{"formula": "MgCuP", "sg": "P63/mmc", "xc": "DFT (PBEsol)", "density [g/cm³]": 4.299, "mean distance to the nearest neighbour [Å]": 2.446, "lattice constant a [Å]": 3.887, "lattice constant c [Å]": 7.015, "mean distance from the Mg site to its 12 nearest neighbours [Å]": 2.848}
{"formula": "MoNbAlC", "sg": "P-6m2", "xc": "DFT (PBEsol)", "density [g/cm³]": 6.910, "mean distance to the nearest neighbour [Å]": 2.294, "lattice constant a [Å]": 3.055, "lattice constant c [Å]": 13.55, "mean distance from the Mo site to its 3 nearest neighbours [Å]": 2.100}
{"formula": "Pd2CaP2", "sg": "I4/mmm, no. 139", "xc": "DFT (PBEsol)", "density [g/cm³]": 6.418, "mean distance to the nearest neighbour [Å]": 2.469, "lattice constant a [Å]": 4.116, "lattice constant c [Å]": 9.616, "mean distance from the Ca site to its 16 nearest neighbours [Å]": 3.136, "lab value": "a = 4.145 Å (ThCr2Si2 type, X-ray powder diffraction)"}
{"formula": "RuWTaC", "sg": "P-6m2, no. 187", "xc": "DFT (r2SCAN)", "density [g/cm³]": 14.92, "mean distance to the nearest neighbour [Å]": 2.286, "lattice constant a [Å]": 3.020, "lattice constant c [Å]": 13.47, "mean distance from the Ta site to its 3 nearest neighbours [Å]": 2.156}
{"formula": "Zn4S3O", "sg": "P-43m, no. 215", "xc": "DFT (PBEsol)", "density [g/cm³]": 4.520, "mean distance to the nearest neighbour [Å]": 2.140, "lattice constant a [Å]": 5.159, "mean distance from S to its 4 nearest neighbours [Å]": 2.305, "mean distance from O to its 4 nearest neighbours [Å]": 2.041}
{"formula": "ordered Cs0.5Rb0.5H", "sg": "P4/mmm, no. 123", "xc": "DFT (PBEsol)", "density [g/cm³]": 3.192, "mean distance to the nearest neighbour [Å]": 3.058, "mean distance from Cs to its 6 nearest neighbours [Å]": 3.060, "mean distance from Rb to its 6 nearest neighbours [Å]": 3.060}
{"formula": "ordered Ta0.5Nb0.5Al3", "sg": "Cmmm, no. 65", "xc": "DFT (PBEsol)", "density [g/cm³]": 5.790, "mean distance to the nearest neighbour [Å]": 2.705, "lattice constant a [Å]": 5.412, "lattice constant b [Å]": 8.535, "lattice constant c [Å]": 5.411, "mean distance from Ta to its 12 nearest neighbours [Å]": 2.812}
{"formula": "Ir3Si", "sg": "Pm-3m, no. 221", "xc": "DFT (PBEsol)", "density [g/cm³]": 18.43, "mean distance to the nearest neighbour [Å]": 2.681, "lattice constant a [Å]": 3.791, "mean distance from the Ir site to its 12 nearest neighbours [Å]": 2.681, "lab value": "Ir3Si (SeTl type, I4/mcm): density 18.52 g/cm³"}
{"formula": "MoNb", "sg": "Pm-3m, no. 221", "xc": "DFT (PBEsol)", "density [g/cm³]": 9.625, "mean distance to the nearest neighbour [Å]": 2.766, "lattice constant a [Å]": 3.194, "mean distance from the Nb site to its 8 nearest neighbours [Å]": 2.766}
{"formula": "ordered SrTe0.5S0.5", "sg": "P4/mmm, no. 123", "xc": "DFT (PBEsol)", "density [g/cm³]": 4.380, "mean distance to the nearest neighbour [Å]": 3.165, "mean distance from S to its 6 nearest neighbours [Å]": 3.166, "mean distance from Te to its 6 nearest neighbours [Å]": 3.166}
{"formula": "TiWC", "sg": "R3m, no. 160", "xc": "DFT (PBEsol)", "density [g/cm³]": 10.87, "mean distance to the nearest neighbour [Å]": 2.092, "lattice constant a [Å]": 2.998, "lattice constant c [Å]": 14.35, "mean distance from the Ti site to its 3 nearest neighbours [Å]": 2.088}
{"formula": "CdCaC2O6", "sg": "R-3, no. 148", "xc": "DFT (PBEsol)", "density [g/cm³]": 3.831, "mean distance to the nearest neighbour [Å]": 1.498, "lattice constant a [Å]": 4.977, "lattice constant c [Å]": 16.52, "mean distance from the Cd site to its 6 nearest neighbours [Å]": 2.305}